Crystal	Symmetry	Method	Result
BaRhAs2	Fmm2	r2SCAN	electronic density of states at the Fermi level N(E_F) 0.55 per eV per atom
HgGeS	Pmmn	r²SCAN+rVV10	absolute value of the nuclear quadrupole coupling constant of sulfur 2.38 MHz; highest NQR transition frequency for S 1.31 MHz
BaPaMoO6	P-31c	r2SCAN	Curie point 13 K; magnetic transition temperature from mean-field theory (MFT) 18 K; paramagnetic Curie–Weiss temperature 18 K; magnon band width 13 meV; spin-wave exchange stiffness D 49 meV Å²; magnetic exchange stiffness (A_ex) 0.13 pJ/m
P2Se7	P-1	r²SCAN+rVV10	m_h* (7° from b) 0.58 m0; hole band mass in a direction inclined at 9° to [100] 4.2 m0; hole eff. mass (9° from ab-plane normal) 8.8 m0
LaAu2ZnGe	I-4m2	r2SCAN	CIELAB lightness L* 81; CIELAB red-green coordinate a* -1; colour coordinate b* 6; CIELAB chroma C* 6
Ru4Ga3Al	Pmmm	r2SCAN	450 nm reflectance 43 %; 550 nm reflectance 26 %; 633 nm reflectance 37 %; 650 nm reflectance 47 %
RbLiNp2Se4	Cmcm	r²SCAN+rVV10	mean Bader effective charge Q_B of Rb 0.81 e; mean Bader effective charge Q_B of Li 0.87 e; mean Bader effective charge Q_B of Np 1.79 e; mean Bader effective charge Q_B of Se -1.31 e
Ag5ZnAl	Cmcm	r2SCAN	ρλ product along the least favorable axis 14.5 ×10⁻¹⁶ Ω m²
half-Heusler LiInSn	F-43m	r2SCAN	mean Bader effective charge Q_B of Li 0.88 e; mean Bader effective charge Q_B of In -0.38 e; mean Bader effective charge Q_B of Sn -0.51 e
SrCoO3	Cmc21	r²SCAN+U	V_zz(Sr) -1.55 ×10²¹ V/m²; EFG asymmetry parameter η at the Sr site 0.26; absolute value of the nuclear quadrupole coupling constant of strontium 11.4 MHz; highest NQR transition frequency for Sr 1.90 MHz
Mg3CuZn8	R3m	r2SCAN	Im ε_inter at ħω = 3 eV 12; Im ε_inter at ħω = 5 eV 2.5
SrLa4Se5	I4/mmm	r²SCAN+rVV10	Re(ε) at 633 nm 0.07; imaginary relative permittivity (2nk) at 633 nm 2.4
Y2C3	I-43d	r2SCAN	mean Bader effective charge Q_B of Y 1.73 e; mean Bader effective charge Q_B of C -1.15 e
Cs2OsBrCl5	I4mm	r²SCAN+rVV10 shifted to the HSE06 gap	index of refraction at 589 nm for light polarized perpendicular to the c-axis 1.99; n_c(589 nm) 1.98
SrAgCrSe3	P21/m	r2SCAN	electron effective mass m_n* (density of states) 1.9 m0; 300 K effective density of conduction-band states N_C 6.4e+19 per cm³; separation between the lowest conduction band and the next one of the same spin 0.18 eV; spin splitting between the conduction band edges 0.57 eV; effective mass of a hole (m*_h) 0.64 m0; hole density-of-states effective mass 0.98 m0
RbMgMoCl6	P312	r²SCAN+U+rVV10	magnetization M 0.33 μB per atom